DFT results

Cu2Ga2SSe3 [C2, no. 5] by r2SCAN+rVV10 => lattice thermal conductivity along the a axis at room temperature from the Boltzmann transport equation with r2SCAN 7.72 W/m-K, phonon thermal conductivity along b at room temperature from r²SCAN Boltzmann transport calculations 7.83 W/m-K, c-axis lattice thermal conductivity at room temperature from the Boltzmann transport equation with r2SCAN 7.18 W/m-K, mean free path above which phonons carry half of the heat at room temperature (Boltzmann transport, r²SCAN) 207.6 nm, κ_L (avg., isotopically pure, 300 K, r2SCAN-BTE) 7.76 W/m-K, τ_4ph⁻¹/τ_tot⁻¹ for heat-carrying modes (r2SCAN-BTE, T = 300 K) 12.8 %
Cd2Hg2Te5Zn [C2, no. 5], temperature: 900, bands: hse06, carriers: holes, doping: 19 by perturbation theory (r2SCAN) => ε_inf specified in the AMSET settings 9.7
AgCsS3Th [Cmcm, no. 63] by r2SCAN+rVV10 => volumetric mass density 5.55 g/cm³, ΔE vs. competing phases -29 meV per atom, E_coh 4.92 eV/atom
Cl6VZr [P-31c, no. 163] by r2SCAN+U+rVV10 => atomic volume 24.6 Å³ per atom
N4Sc4Zr [R-3m, no. 166], spin-orbit: if heavy by linear response in r2SCAN => λ_ep 0.43
BaZn [Pm-3m] by DFT-r2SCAN => enthalpy of formation -0.16 eV/atom
thiospinel Co2S4Zn by r2SCAN+rVV10 => enthalpy of formation -0.66 eV/atom
BaAu2GeSe4 [I222] by DFT-r2SCAN => calculated E_P at the smallest direct gap 0.07 eV
CaGd2Te4 [P2/m, no. 10] by DFT-r2SCAN => mean free path above which phonons carry half of the heat at room temperature (Boltzmann transport, r²SCAN) 26.5 nm, τ_4ph⁻¹/τ_tot⁻¹ for heat-carrying modes (r2SCAN-BTE, T = 300 K) 8.0 %
Zr3Te2 [I4/mmm] by r2SCAN+rVV10, from the Fermi surface => direction-averaged plasma frequency 2.98 eV
PSbSnZn [Cc, no. 9] by DFT-r2SCAN => magnetic moment per atom 0.00 μ_B/atom
orthorhombic perovskite scandium aluminate by Meep, on r2SCAN with the gap of HSE06 => wire-grid polarisation extinction ratio for 193 nm light 0.4 dB, WGP transmittance at 193 nm 95 %
Al2Bi6Ca5 [Pbam, no. 55] by DFT-r2SCAN => elastic shear modulus 22 GPa, elastic modulus (E) 55 GPa
HfO9Rb2Si3 [P63/m, no. 176] by DFT-HSE06 => calculated minimum vertical gap between the valence and conduction bands 6.82 eV, calculated electronic band gap E_g with SOC included 6.57 eV, volumetric mass density 4.31 g/cm³, ΔE vs. competing phases -38 meV per atom
Cd4HgSe5 [R3m, no. 160] by phonons at Γ and the response to a field (r2SCAN+rVV10) => ε_static as supplied to AMSET 12.3, effective POP energy 20 meV
As2NiSr [Cmcm, no. 63] by r2SCAN, from the Fermi surface => direction-averaged plasma frequency 3.81 eV